Formula	Space group	Case	Theory	Remark	Result
tetragonal Ni3Pt	#139	(112)-oriented surface, Ni3Pt-terminated, with Ni3Pt beneath	r2SCAN	-	mean tensile surface stress (τ11 + τ22)/2 2.3 N/m
MgH2Se2O8	P21/c	(011) surface, ending in O (out of HO) over half a plane of O, Se, H, H (out of HO) and 2 O	r2SCAN	-	E_surf 0.3 J m⁻²
Bi2Mo3O12	P21/c	interstitial Mo, in the growth that favours it most	r²SCAN with HSE06 band edges	further charges may be stable	formation energy at the VBM for charge state 0 5.55 eV
monoclinic ordered CuAlTe1.5S0.5	#5	(110)-oriented surface, Cu-terminated, with Te beneath, from the bulk band edges	r²SCAN+rVV10	-	valence band maximum below the vacuum level 5.0 eV